{"formula": "Mg2HgSe3", "sg": "C2/m, No. 12", "xc": "PET-MAD-S 1.6 (machine-learned potential)", "volume [A^3/atom]": 21.9}
{"formula": "Ti2Ta2Ru2Co3Ni3", "sg": "Cm, No. 8", "xc": "r2SCAN", "remark": "doubtful: the cells may differ in a second way, such as a distortion that only some of them made, so their differences needn't come from the stated change", "relative energy vs. R3m ordering [meV/atom]": -2.794}
{"formula": "CrPt12", "sg": "Im-3, No. 204", "xc": "SevenNet-l3i5 (machine-learned potential)", "remark": "not the ground state", "compression modulus [GPa]": 190}
{"formula": "TaTi3C4", "sg": "Pm-3m, No. 221", "xc": "r2SCAN", "Poisson's ratio ν_H in the Hill approximation": 0.208, "aggregate compressional wave velocity V_P [km s⁻¹]": 8.691, "polycrystalline shear wave velocity [km s⁻¹]": 5.277, "Θ_D (elastic) [K]": 794.2}
{"formula": "Pb4MnSe2Te3", "sg": "I4mm", "xc": "PET-OMat-S (machine-learned potential)", "remark": "not the ground state; without LO-TO splitting", "highest Γ-point phonon frequency [cm^-1]": 172}
{"formula": "Al2GaPAs2", "sg": "Imm2, No. 44", "xc": "LDA", "remark": "doubtful: it includes the strain energy of another functional's geometry", "formation energy from the elements [eV atom⁻¹]": -0.45}
{"formula": "BaSnBi2", "sg": "Cmcm, No. 63", "case": "biaxial ε_∥ = +2%, (100) plane", "xc": "r2SCAN", "longest Ba bond length in the first coordination shell [Å]": 4.454, "out-of-plane strain normal to (100) [%]": -2.789}
{"formula": "Sc4GeTe3", "sg": "Cmmm, No. 65", "case": "P2/m ordered phase", "xc": "PBEsol", "volume [A^3/atom]": 23.6}
{"formula": "ScCa2TaO6", "sg": "Fm-3m, No. 225", "case": "using the ScPb2TaO6 cell parameters", "xc": "BEEF-vdW", "calculated E_gap [eV]": 3.14}
{"formula": "Hf2Nb3MoN6", "sg": "Amm2, No. 38", "xc": "MACE-MPA-0 (machine-learned potential)", "volume [A^3/atom]": 11.1}
{"formula": "Sn2Zn2SeTe3", "sg": "I4/mmm, No. 139", "xc": "r2SCAN", "density of states within about 0.2 eV of the Fermi energy [states/eV per atom]": 0.263}
{"formula": "TiCoCu4", "sg": "F-43m", "case": "on the lattice of ZrCoCu4", "xc": "r2SCAN", "remark": "doubtful", "calculated E_gap [eV]": 0.00}
{"formula": "In5Ga2ScN8", "sg": "P3m1, No. 156", "xc": "PBEsol", "direction-averaged hole mass m_h (harmonic mean) [m_e]": 0.275}
{"formula": "NbPt3S3Se5", "sg": "P3m1, No. 156", "case": "+2.25% [0001] uniaxial strain", "xc": "r2SCAN+D3(BJ)", "density of states within about 0.4 eV of the Fermi energy [states/eV per atom]": 0.292, "ΔE vs. the undeformed cell [meV/atom]": 0.727, "σ (uniaxial, tension positive) [GPa]": 0.502}
{"formula": "Ag2Pb3", "sg": "P63/mmc", "xc": "PBEsol", "density of states within about 0.2 eV of the Fermi energy [states/eV per atom]": 0.468}
{"formula": "Cs2BaSrTe2F2", "sg": "P4mm, No. 99", "case": "external pressure of 4.5 GPa", "xc": "HSE06", "calculated E_gap [eV]": 1.84}
{"formula": "O", "sg": "P42/mnm", "xc": "rev-vdW-DF2", "remark": "doubtful: the cell is unstable against strain in DFT", "elastic stiffness constant C11 [GPa]": 2.70, "elastic stiffness constant C12 [GPa]": 7.44, "elastic stiffness constant C13 [GPa]": 4.05, "elastic stiffness constant C33 [GPa]": 6.84, "elastic stiffness constant C44 [GPa]": -63.01}
{"formula": "Rh3Ni3Cu", "sg": "Cm, No. 8", "xc": "SevenNet-l3i5 (machine-learned potential)", "formation energy from the elements [eV atom⁻¹]": 0.04}
{"formula": "TaPd7", "sg": "Fm-3m, No. 225", "xc": "GFN1-xTB (tight binding)", "volume [A^3/atom]": 15.2}
{"formula": "Sr5O4Se", "sg": "C2/m, No. 12", "xc": "HSE06", "formation energy from the elements [eV atom⁻¹]": -2.57}
{"formula": "Pb4S3Te", "sg": "C2/m, No. 12", "case": "+1.5% strain along the [100] axis, no transverse cell relaxation", "xc": "HSE06", "calculated E_gap [eV]": 0.96}
{"formula": "Na2AgAsSeS3", "sg": "Cm, No. 8", "xc": "MACE-MPA-0 (machine-learned potential)", "remark": "without LO-TO splitting", "highest Γ-point phonon frequency [cm^-1]": 370}
{"formula": "Mn4HgS4Te", "sg": "Cm, No. 8", "case": "using the Cd4HgS4Te cell parameters", "xc": "r2SCAN", "mean NN distance [Å]": 2.569, "average nearest-neighbor distance at the 4-coordinate Mn site [Å]": 2.581}
{"formula": "ScTiFe2C", "sg": "P4/mmm, No. 123", "xc": "PBEsol", "a-axis length [Å]": 3.842, "lattice parameter c [Å]": 4.084, "average nearest-neighbor distance at the 2-coordinate Ti site [Å]": 2.042}
{"formula": "HfTiZr2Ta4Ge4", "sg": "P4mm, No. 99", "case": "+2% [100] uniaxial strain", "xc": "PET-MAD-S 1.6 (machine-learned potential)", "ΔE vs. the undeformed cell [meV/atom]": -0.485, "σ (uniaxial, tension positive) [GPa]": -0.162}
{"formula": "TiTa6Nb2", "sg": "P-3m1, No. 164", "xc": "r2SCAN", "density of states within about 0.2 eV of the Fermi energy [states/eV per atom]": 1.360}
{"formula": "Nb2IrCo", "sg": "R-3m, No. 166", "xc": "PBEsol", "magnetization M [μB per atom]": 0.00}
{"formula": "In5GaP3Sb3", "sg": "P3m1, No. 156", "xc": "HLE16", "calculated E_gap [eV]": 0.00}
{"formula": "Sc2SiS", "sg": "R-3m", "xc": "HSE06", "calculated E_gap [eV]": 0.00}
{"formula": "Sn4S4SeTe3", "sg": "P3m1, No. 156", "case": "biaxial ε_∥ = +1%, (0001) plane", "xc": "HSE06+D3(BJ)", "density of states within about 0.4 eV of the Fermi energy [states/eV per atom]": 0.144}
{"formula": "K2CdSnI6", "sg": "R3, No. 146", "xc": "DD-RSH-CAM", "calculated E_gap [eV]": 2.33}
{"formula": "V2O5", "sg": "Pbam, No. 55", "case": "strained +4.5% in shear between [010] and [001]", "xc": "r2SCAN", "ΔE vs. the undeformed cell [meV/atom]": 3.208, "σ_shear [GPa]": 1.716}